Simulation summary

compound	symmetry	functional	result
C22H40N6NiO2	P-1, no. 2	r2SCAN+rVV10	V_zz at the Ni nucleus 4.43 ×10²¹ V/m²; EFG asymmetry parameter η at the Ni site 0.23; magnitude of the Ni quadrupole coupling constant 17.4 MHz; highest-frequency Ni NQR line 8.76 MHz; V_zz at the O nucleus 10.7 ×10²¹ V/m²; EFG asymmetry parameter η at the O site 0.05
Y3AgAu	Cmcm	DFT (r2SCAN)	V_zz at the Ag nucleus -2.53 ×10²¹ V/m²; EFG asymmetry parameter η at the Ag site 0.07
GaCoMnV	P-43m, no. 215	DFT (r2SCAN)	V_zz at the V nucleus -0.45 ×10²¹ V/m²; EFG asymmetry parameter η at the V site 0.00; magnitude of the V quadrupole coupling constant 0.570 MHz; highest-frequency V NQR line 0.122 MHz; V_zz at the Ga nucleus -0.35 ×10²¹ V/m²; EFG asymmetry parameter η at the Ga site 0.00
BP	R-3m	DFT (r2SCAN)	V_zz at the B nucleus -0.83 ×10²¹ V/m²; EFG asymmetry parameter η at the B site 0.00; magnitude of the B quadrupole coupling constant 0.813 MHz; highest-frequency B NQR line 0.406 MHz; V_zz at the P nucleus 6.14 ×10²¹ V/m²; EFG asymmetry parameter η at the P site 0.00
Li3VO4·6H2O	R3, no. 146	DFT (r2SCAN)	V_zz at the Li nucleus 0.059 ×10²¹ V/m²; EFG asymmetry parameter η at the Li site 0.71; magnitude of the Li quadrupole coupling constant 0.057 MHz; highest-frequency Li NQR line 0.031 MHz; V_zz at the V nucleus -0.83 ×10²¹ V/m²; EFG asymmetry parameter η at the V site 0.00
C12H13B2N	P-1, no. 2	r2SCAN+rVV10	V_zz at the N nucleus -2.02 ×10²¹ V/m²; EFG asymmetry parameter η at the N site 0.11; magnitude of the N quadrupole coupling constant 1.00 MHz; highest-frequency N NQR line 0.777 MHz
Mg4SnSi	R-3m	DFT (r2SCAN)	V_zz at the Sn nucleus 4.05 ×10²¹ V/m²; EFG asymmetry parameter η at the Sn site 0.00; V_zz at the Si nucleus -1.08 ×10²¹ V/m²; EFG asymmetry parameter η at the Si site 0.00
AlIr4Y2Si3	P-4m2, no. 115	DFT (r2SCAN)	V_zz at the Y nucleus 4.15 ×10²¹ V/m²; EFG asymmetry parameter η at the Y site 0.22; V_zz at the Al nucleus -0.89 ×10²¹ V/m²; EFG asymmetry parameter η at the Al site 0.00; magnitude of the Al quadrupole coupling constant 3.15 MHz; highest-frequency Al NQR line 0.944 MHz
NiCo3Ti2	R-3m, no. 166	DFT (r2SCAN)	V_zz at the Ti nucleus -0.09 ×10²¹ V/m²; EFG asymmetry parameter η at the Ti site 0.00; magnitude of the Ti quadrupole coupling constant 0.542 MHz; highest-frequency Ti NQR line 0.116 MHz; V_zz at the Co nucleus -3.41 ×10²¹ V/m²; EFG asymmetry parameter η at the Co site 0.77
PdNaPSe4	I4/mcm, no. 140	r2SCAN+rVV10	V_zz at the Se nucleus 39.0 ×10²¹ V/m²; EFG asymmetry parameter η at the Se site 0.82
AlFe8Ta2Ti	P3m1, no. 156	DFT (r2SCAN)	V_zz at the Ti nucleus -0.18 ×10²¹ V/m²; EFG asymmetry parameter η at the Ti site 0.00; magnitude of the Ti quadrupole coupling constant 1.09 MHz; highest-frequency Ti NQR line 0.233 MHz; V_zz at the Al nucleus -0.02 ×10²¹ V/m²
Al2K2O3F2	C2/m, no. 12	DFT (r2SCAN)	V_zz at the Al nucleus 2.58 ×10²¹ V/m²; EFG asymmetry parameter η at the Al site 0.19; magnitude of the Al quadrupole coupling constant 9.13 MHz; highest-frequency Al NQR line 2.72 MHz; V_zz at the F nucleus 5.17 ×10²¹ V/m²; EFG asymmetry parameter η at the F site 0.06
Rh2FeSc	P4/mmm, no. 123	DFT (r2SCAN)	V_zz at the Rh nucleus -7.71 ×10²¹ V/m²; EFG asymmetry parameter η at the Rh site 0.08
Ga4CoY2Ge2	I4/mmm, no. 139	DFT (r2SCAN)	V_zz at the Y nucleus 1.03 ×10²¹ V/m²; EFG asymmetry parameter η at the Y site 0.00; V_zz at the Co nucleus 0.88 ×10²¹ V/m²; EFG asymmetry parameter η at the Co site 0.00; magnitude of the Co quadrupole coupling constant 8.94 MHz; highest-frequency Co NQR line 1.92 MHz
GaRu5V4	P4/mmm, no. 123	DFT (r2SCAN)	V_zz at the Ga nucleus -3.18 ×10²¹ V/m²; EFG asymmetry parameter η at the Ga site 0.00; magnitude of the Ga quadrupole coupling constant 13.2 MHz; highest-frequency Ga NQR line 6.58 MHz
NpNaK2Cl6	P21/c, no. 14	r2SCAN+U	V_zz at the K nucleus -0.83 ×10²¹ V/m²; EFG asymmetry parameter η at the K site 0.59; magnitude of the K quadrupole coupling constant 1.22 MHz; highest-frequency K NQR line 0.643 MHz; V_zz at the Na nucleus 0.129 ×10²¹ V/m²; EFG asymmetry parameter η at the Na site 0.56